Cd2Hg2SSe3 in P3m1; r2SCAN0; calculated smallest direct gap 1.480 eV
PbBiAsSe5 in P-1, No. 2; HISS; calculated smallest direct gap 1.916 eV
Be4CdTe5 in I-4m2, No. 119; mBJ; calculated smallest direct gap 2.475 eV
ScBi3Al2O9 in C2/m; GGA-PBEsol; calculated smallest direct gap 1.570 eV
HfZrTi2O8 in P422; TM; calculated smallest direct gap 3.155 eV
AlGa3S4Br4 in Cm, No. 8; EV93; calculated smallest direct gap 2.851 eV
La6UO12 in R-3, No. 148, +1.5% biaxial strain in the (0001) plane; HISS; calculated smallest direct gap 4.575 eV; hole mass (harmonic mean over directions) 3.209 m_e
InGa7Se5S3 in P3m1, No. 156; optB88-vdW; calculated smallest direct gap 1.079 eV
Bi2SSe2 in C2/m, No. 12, at 0.5 GPa; GW (G₀W₀@HSE06); calculated smallest direct gap 1.589 eV
LiAs3O8 in C2/m, No. 12, +3% biaxial strain in the (001) plane, other dimensions held; DD-r2SCANH; calculated smallest direct gap 3.886 eV
Pb2Ge3Se5 in R-3m, No. 166; r2SCAN50; calculated smallest direct gap 1.849 eV
C2H5NO2 in P1, No. 1, at 4 GPa; revM06; calculated smallest direct gap 9.057 eV